Computed values

the manganese iron silicide Mn2FeSi (space group P4/mmm) was studied in PBEsol+SOC, where its magnetization M equals 1.39 μ_B/atom.
Mg6OsS6O2 (space group I4/mmm) was studied in rVV10, where its magnetization M equals 0.13 μ_B/atom.
the lanthanum nickel oxide LaNiO3 (space group P4/mbm) was studied in LDA+U, where its magnetization M equals 0.20 μ_B/atom.
BaNiTe2O8 (space group R-3) (moments aligned in the same direction) was studied in HSE06, where its magnetization M equals 0.17 μ_B/atom.
Within r2SCAN, the copper indium manganese selenide Cu2InMnSe4 (space group I-42m) is found to have a magnetization M of 0.50 μ_B/atom.
Within HSE06, Pt3Fe4 (space group R3) is found to have a magnetization M of 2.03 μ_B/atom.
Within PBEsol, the iron telluride Fe3Te4 (space group C2/m) (remark: not the ground state) is found to have a magnetization M of 0.52 μ_B/atom.
Gd2CN2O2 (space group P-3m1) (-1.6% (0001) biaxial strain) was studied in r2SCAN, where its magnetization M equals 2.00 μ_B/atom.